crystal & space group & method & a-axis lattice constant [Å] & length of lattice vector b [Å] & c [Å] & crystal density [g/cm³] & mean nearest-neighbour (NN) spacing [Å] & smallest first-neighbour distance of arsenic [Å] \\
\hline
Al4PAs3 & #38 & r²SCAN & 3.977 & 7.955 & 11.25 & 3.394 & 2.416 & 2.437 \\